Calculated properties

Sr₂CuGeSi₂ (110) [#69]
functional: r2SCAN
work function: 3.35 eV

Ca3LaMn2O8 [Amm2], (110) surface
functional: r2SCAN
work function: 3.05 eV

molybdenum iron boride (Mo₄FeB₃) [#140], (001) face
functional: r2SCAN
work function: 4.73 eV

Nb2B [I4/mcm], (312) surface
functional: r2SCAN
work function: 3.82 eV

ZrVMo [Imma], (121) surface
functional: r2SCAN
work function: 3.79 eV

LiZrGa₂ intermetallic [#123], (111) face
functional: r2SCAN
work function: 3.75 eV

cubic barium metaplumbate (110) [#221]
functional: r2SCAN+rVV10
work function: 6.18 eV

Ta₅W intermetallic [#12], (112̄) face
functional: r2SCAN+rVV10
work function: 4.94 eV

NbSe5 [C2/m], (40-1) surface
functional: rev-vdW-DF2
work function: 4.77 eV

Bi3TeS6 [P21/m], (20-1) surface
functional: LDA
work function: 5.35 eV

calcium palladium phosphide (Ca₂Pd₅P₂) [#123], (112) face
functional: r2SCAN
work function: 3.90 eV

V6IrGa [Pm-3], (210) surface
functional: r2SCAN
work function: 4.22 eV